Simulation summary

## Sr₂GeO₄ (space group #11), (1 1 0) slab, slab thickness = 7.9 Å
r2SCAN results
ionization potential: 4.20 eV

## SiSSe (space group #14), 2D slab, layer number N = 1
r²SCAN+D3(BJ) results
ionization potential: 6.48 eV

## PdCrO₄ (space group #109), (1 1 0) slab, slab thickness = 6.7 Å
HSE06 results
ionization potential: 7.79 eV

## ZnRe₂O₈ (space group #164), 2D slab, thickness of 2 layers
r²SCAN+D3(BJ) results
ionization potential: 9.18 eV

## MgCd4S5 (space group I-4m2), (100) surface, 4.1 Å film
PBEsol results
ionization potential: 6.04 eV

## Pb₂CdO₂Cl₂ (space group #12), 2D slab, thickness of 2 layers
TM results
ionization potential: 5.78 eV

## MgCdZn3Te5 (space group Imm2), (100) surface, 6.6 Å film
HSE06 results
ionization potential: 5.73 eV

## Mo2SSe2Te, sheet
mTASK results
remark: doubtful
ionization potential: 4.79 eV

## Cs2PaF7 (space group C2/c), (001) surface, 13.9 Å film
r2SCAN results
ionization potential: 8.23 eV

## ordered Mg₀.₅Zn₀.₅Te (space group #122), (1 1 0) slab, slab thickness = 20.0 Å
PBEsol+D3(BJ) results
ionization potential: 5.51 eV

## MgCd₃Zn₂S₆ (space group #157), (101̄0) slab, slab thickness = 6.0 Å
HSE06 results
ionization potential: 6.89 eV

## TlAlPo₂ (space group #140), (1 0 1) slab, slab thickness = 10.7 Å
HSE06 results
ionization potential: 5.05 eV

## SrZrPI (space group #160), (112̄0) slab, slab thickness = 8.1 Å
PBEsol results
ionization potential: 2.45 eV

## SrCuP (space group P-6m2), (11-20) surface, 10.1 Å film
HISS+SOC results
remark: doubtful: this k-mesh is coarse for a metal
ionization potential: 3.55 eV

## NaHgPS₄ (space group #82), (1 0 0) slab, slab thickness = 9.5 Å
PBEsol results
remark: doubtful: the cells may differ in a second way, such as a distortion that only some of them made, so their differences needn't come from the stated change
ionization potential: 5.72 eV

## PbMnBr₄ (space group #10), 2D slab, layer number N = 1
r²SCAN+D3(BJ) results
ionization potential: 6.78 eV